formula & symmetry & functional & result \\
\hline
CoBe & Pm-3m & r2SCAN meta-GGA & logarithmic derivative of the magnetic moment with respect to volume 3.47; bulk modulus B 208 GPa \\
RbPuSiS4 & P-1 & r2SCAN+rVV10 & shortest Si–S distance 2.10 angstrom; shortest Pu–S distance 2.82 angstrom; shortest Rb–S distance 3.30 angstrom \\
Rh-Ir-Cu compound Rh2IrCu & No. 123 & r2SCAN meta-GGA & D(E_F) with spin-orbit interaction 0.76 per eV per atom; atomisation energy per atom including spin-orbit effects 5.20 eV per atom \\
KHCO2 & No. 63 & r2SCAN meta-GGA & Pugh's ratio B/G 2.09; longitudinal sound velocity v_L 4.32 km s⁻¹; S-wave velocity V_S 2.34 km s⁻¹; average sound velocity 2.61 km s⁻¹; Debye temperature 324 K; κ_min 0.87 W/(m·K) \\
alpha-CdSO4 & No. 31 & r2SCAN meta-GGA & mean Cd Bader volume 14.4 Å3; mean S Bader volume 3.4 Å3; mean O Bader volume 13.9 Å3 \\
hafnium palladium silicide Hf3Pd4Si4 & No. 71 & r2SCAN meta-GGA & D(E_F) with spin-orbit interaction 0.18 per eV per atom \\
Ni-Rh-Zn-In compound NiRh4ZnIn2 & No. 123 & r2SCAN meta-GGA & n(Ni 3d) per atom summed over filled states 8.6; centre of gravity of the occupied Ni 3d states with respect to the Fermi energy -2.37 eV; n(Rh 4d) per atom summed over filled states 8.5; centre of gravity of the occupied Rh 4d states with respect to the Fermi energy -2.34 eV; n(Zn 3d) per atom summed over filled states 10; centre of gravity of the occupied Zn 3d states with respect to the Fermi energy -7.10 eV \\
strontium gallium neptunium bromide SrGa2NpBr8 & No. 10 & r2SCAN+rVV10 & formation energy per atom -1.41 eV per atom \\
La-Au-In compound La5AuIn2 & No. 55 & r2SCAN meta-GGA & real part of the dielectric function at 633 nm -6.8; absorptive part ε_2 of the complex permittivity for 633 nm light 19 \\
lithium chromium vanadium oxide Li4Cr3VO8 & No. 10 & r2SCAN+U & hole effective mass along a 8.4 m₀ \\
C18H14N8 & No. 2 & r2SCAN+rVV10 & density of states effective mass for electrons 6.0 m₀; CB effective density of states at 300 K 3.6e+20 cm^-3; energy separation to the next conduction band 0.22 eV; hole effective mass m_p* 16 m₀; effective hole mass for density of states calculations 13 m₀; effective density of states for holes at T = 300 K 1.2e+21 cm^-3 \\
Sr2Mg5Zn3 & Cmc21 & r2SCAN meta-GGA & partial DOS of Sr 4d states at E_F per eV and Sr atom 1.13; partial DOS of Zn 3d states at E_F per eV and Zn atom 0.005 \\
YTiIr2Al & I-4m2 & r2SCAN meta-GGA & ⟨ε_2^inter⟩ (800–2500 nm) 35 \\
Sr-La-Ni-Sn compound SrLaNi2Sn4 & No. 38 & r2SCAN meta-GGA & magnitude of C_Q(La) 23.4 MHz; highest ν_NQR(La) 4.75 MHz \\
Au-In-Ga compound Au3InGa2 & No. 11 & r2SCAN meta-GGA & n(Au 5d) per atom summed over filled states 9.6; centre of gravity of the occupied Au 5d states with respect to the Fermi energy -5.11 eV; n(In 5s) per atom summed over filled states 1.3; centre of gravity of the occupied In 5s states with respect to the Fermi energy -5.40 eV; n(In 5p) per atom summed over filled states 1.9; centre of gravity of the occupied In 5p states with respect to the Fermi energy -3.89 eV \\
GeF3 & No. 148 & r2SCAN shifted to the HSE06 gap & static refractive index n(0) 1.60; high-frequency relative permittivity 2.56; real refractive index (589 nm) 1.62; birefringence Δn at long wavelengths 0.008; Δn at 589 nm 0.008; Abbe's number 38 \\
Ba-Ag-In compound BaAg2In9 & No. 191 & r2SCAN meta-GGA & real part of the dielectric function at 633 nm -26; absorptive part ε_2 of the complex permittivity for 633 nm light 20 \\
rubidium bismuth plutonium oxide Rb3BiPu2O9 & No. 156 & r2SCAN meta-GGA & formation energy per atom -2.28 eV per atom \\
C3H7FeN2O2S & No. 2 & r2SCAN + spin-orbit coupling & orbital magnetic moment of iron with spins along [1 0.68 0.42] 0.005 μ_B; orbital magnetic moment of iron with spins along [1 −0.29 −0.30] 0.011 μ_B \\
C18H16Cl2N4O2S2 & P-1 & r2SCAN+rVV10 & bulk modulus B 14 GPa \\
Co-Cu-Be compound CoCu3Be4 & No. 123 & r2SCAN meta-GGA & shortest Co–Be distance 2.20 angstrom; shortest Cu–Be distance 2.29 angstrom \\
strontium calcium tin nitride Sr4Ca3Sn3N2 & No. 65 & r2SCAN meta-GGA & volume 27.1 A^3/atom \\
Tl3AtBr2 & No. 71 & r2SCAN+rVV10 & computed E_g 1.90 eV \\
Cu2CdGeTe3Se & No. 8 & r2SCAN+rVV10 & normalized first moment of the occupied Se 4p projected density of states about the VBM -3.85 eV \\
W-Pd-Cu compound WPd4Cu & No. 47 & r2SCAN meta-GGA & D(E_F) with spin-orbit interaction 0.52 per eV per atom \\
strontium calcium molybdenum oxide Sr2CaMoO6 & No. 12 & r2SCAN meta-GGA & effective hole mass 12° away from the [10−1] direction 2.2 m₀; effective hole mass 23° away from the [101] direction 5.7 m₀; hole effective mass along b 5.7 m₀ \\
BaTiOF4 & No. 57 & r2SCAN meta-GGA & elastic constant C44 34.3 GPa; elastic constant C55 23.1 GPa; elastic constant C66 26.8 GPa \\
K2Cu4Sc4S9 & C2/m & r2SCAN meta-GGA & hole effective mass along b 0.37 m₀; m_h* (14° from c) 1.5 m₀; hole effective mass at 14° from the a* axis 2.3 m₀ \\
Y-Au-Bi compound Y2Au2Bi & No. 127 & r2SCAN+rVV10 & n(Y 4d) per atom summed over filled states 2.1; centre of gravity of the occupied Y 4d states with respect to the Fermi energy -2.74 eV; n(Au 5d) per atom summed over filled states 9.6; centre of gravity of the occupied Au 5d states with respect to the Fermi energy -5.26 eV; n(Bi 6s) per atom summed over filled states 1.8; centre of gravity of the occupied Bi 6s states with respect to the Fermi energy -11.21 eV \\
ordered LaZn2In0.5Al1.5 & No. 115 & r2SCAN meta-GGA & ⟨ε_2^inter⟩ (800–2500 nm) 26 \\
C14H16N2O6S2 & No. 14 & r2SCAN+rVV10 & mean Bader charge on carbon atoms 0.37 e; mean Bader charge on hydrogen atoms 0.15 e; mean Bader charge on oxygen atoms -1.26 e; mean Bader charge on nitrogen atoms -1.33 e; mean Bader charge on sulfur atoms 1.26 e \\
barium silver germanide Ba6Ag3Ge5 & No. 8 & r2SCAN meta-GGA & partial DOS of Ba 5d states at E_F per eV and Ba atom 0.28; partial DOS of Ag 4d states at E_F per eV and Ag atom 0.035; partial DOS of Ge 4s states at E_F per eV and Ge atom 0.012; partial DOS of Ge 4p states at E_F per eV and Ge atom 0.29 \\